Calculations on Ta4Nb3 (P6/mmm) with r2SCAN+SOC yield a mean atomic volume of 18.4 Å^3/atom.
Calculations on Sc3RhPd2Ga3 (P-62m) with DFT (r2SCAN) yield a mean atomic volume of 17.0 Å^3/atom.
With r2SCAN+SOC, we obtain for HfZrPtAu (P4mm) a mean atomic volume of 19.0 Å^3/atom.
Calculations on Co2PdSe4 (C2/m) with DFT (r2SCAN) yield a mean atomic volume of 17.7 Å^3/atom.